* monoclinic Ba<sub>3</sub>Zn<sub>2</sub>Sn<sub>4</sub> (C2/m, no. 12), +2% biaxial strain parallel to (001), zero out-of-plane strain: r²SCAN nearest-neighbor distance averaged over all atoms 2.997 angstrom, minimum first-shell distance around Sn 2.674 angstrom, distance from Sn to its farthest first-shell neighbor 2.951 angstrom
* tetragonal Cs<sub>2</sub>NaNbOF<sub>5</sub> (I4mm, no. 107), [110] axis strained uniaxially by +0.5%: r²SCAN average strain perpendicular to the loading direction -0.147 %
* tetragonal VIr<sub>4</sub>Pd<sub>3</sub> (I4/mmm, no. 139): r²SCAN crystallographic density D<sub>x</sub> 16.62 g/cm3, nearest-neighbor distance averaged over all atoms 2.671 angstrom, unit-cell edge length a 3.855 angstrom, c lattice constant 15.32 angstrom, ⟨d<sub>NN</sub>⟩ (Pd site, 12-fold coordination) 2.736 angstrom
* orthorhombic Fe<sub>5</sub>In<sub>2</sub>Si (Fmmm, no. 69): r²SCAN (remark: not the ground state) near-Fermi-level density of states (DOS, window half-width ≈ 0.4 eV) 0.915 states/eV per atom, spin polarization near E<sub>F</sub> -40.43 %, maximum local spin moment 2.642 μB
* rhombohedral CsCl<sub>3</sub> (R-3m, no. 166): r²SCAN C44 -1.84 GPa
* C4H8N10O8 (P-1), +0.8% biaxial strain in the (010) plane: HSE06+D3(BJ) (remark: doubtful) conduction-band effective mass 4.05 m₀
* monoclinic FeNiCo<sub>16</sub> (C2/m, no. 12): HISS theoretical band gap 0.00 eV
* hexagonal Nb<sub>4</sub>ZnC<sub>2</sub>As (P-6m2, no. 187): r²SCAN atomic volume 14.5 Å³ per atom
* monoclinic Cs<sub>4</sub>MgCdSn<sub>2</sub> (C2/m, no. 12), C2/m-type order, 100% pairs of dissimilar atoms: HSE06 theoretical band gap 0.72 eV
* ZrTl2 (I41/amd): r²SCAN heat of formation -0.05 eV/atom
* triclinic AgAu<sub>3</sub>O<sub>4</sub> (P-1, no. 2), P-1-type order, 46% pairs of dissimilar atoms: LDA near-Fermi-level density of states (DOS, window half-width ≈ 0.4 eV) 0.274 states/eV per atom
* cubic RuNiPtIn (F-43m, no. 216): WC near-Fermi-level density of states (DOS, window half-width ≈ 0.2 eV) 1.294 states/eV per atom, average electron speed at the Fermi level 1.677 10⁵ m/s, spin polarization near E<sub>F</sub> -27.25 %, maximum local spin moment 0.776 μB